First-principles data

F/InP(110) with 20.4 F atoms nm⁻² adsorbed on the originally clean surface, reaction HF(g) → F(surface) + 1/2 H2(g), cell area 1.47 nm² by r2SCAN+rVV10 (remark: this method missed its lab check on metals; a rebuilt layer, which a real surface needn't reach) → average reaction energy from zero to this coverage -0.68 eV
clean p(2×2)-reconstructed Ge(100) surface with asymmetric (buckled) dimers after uptake of 3.1 Br atoms/nm², reaction HBr(g) → Br(surface) + 1/2 H2(g), cell area 1.28 nm² by RPBE//r2SCAN+rVV10 (remark: r2SCAN+rVV10 missed its lab check on metals) → average reaction energy from zero to this coverage -1.04 eV
hydroxylated bixbyite In2O3(111), with 3.4 bridging OH per nm², after adsorbing 1.1 HCl per nm², reaction HCl(g) → HCl(surface, split or whole), 1.78 nm² cell by rev-vdW-DF2//r2SCAN+rVV10 (remark: not checked against measurements; a rebuilt layer, which a real surface needn't reach) → average reaction energy from zero to this coverage -1.87 eV, ΔE_r averaged over the coverage interval starting at 0.6 nm⁻² and ending at this coverage -1.83 eV
pristine m-HfO₂(1̄11) after substitution of S for 1.5 O/nm², reaction O(surface) + 1/2 S2(g) → S(surface) + 1/2 O2(g), cell area 1.31 nm² by r2SCAN+rVV10 (remark: not checked against measurements) → average reaction energy from zero to this coverage 1.27 eV
Cl-passivated Si₀.₅Ge₀.₅(100)-2×1 (1 Cl/dimer atom) at an added O coverage of 3.3 atoms nm⁻², reaction 1/2 O2(g) → O(surface), cell area 1.23 nm² by r2SCAN+rVV10 (remark: this method missed its lab check on metals; a rebuilt layer, which a real surface needn't reach; one random arrangement of the alloy) → average reaction energy from zero to this coverage -3.85 eV, ΔE_r averaged over the coverage interval starting at 1.6 nm⁻² and ending at this coverage -3.96 eV
Cl/Ni(111) with 14.4 Cl atoms nm⁻² adsorbed on the originally clean surface, reaction 1/2 Cl2(g) → Cl(surface), cell area 0.62 nm² by r2SCAN+rVV10 (remark: this method missed its lab check; a rebuilt layer, which a real surface needn't reach; its electronic state is in doubt) → average reaction energy from zero to this coverage -1.72 eV, ΔE_r averaged over the coverage interval starting at 9.6 nm⁻² and ending at this coverage -1.10 eV
initially bare α-Al2O3(0001), after replacing 7.3 O per nm² by 2 F each, reaction O(surface) + 2 HF(g) → 2 F(surface) + H2O(g), 1.37 nm² cell by HSE06//r2SCAN+rVV10 (remark: not checked against measurements; a rebuilt layer, which a real surface needn't reach) → average reaction energy from zero to this coverage -2.13 eV, ΔE_r averaged over the coverage interval starting at 5.1 nm⁻² and ending at this coverage -1.47 eV
initially bare NiSi(010), in the setting Pnma, whose b is the shortest axis, after adsorbing 7.1 Br per nm², reaction HBr(g) → Br(surface) + 1/2 H2(g), 1.13 nm² cell by RPBE//r2SCAN+rVV10 (remark: not checked against measurements; a rebuilt layer, which a real surface needn't reach; the starting surface has a lower form) → average reaction energy from zero to this coverage -0.69 eV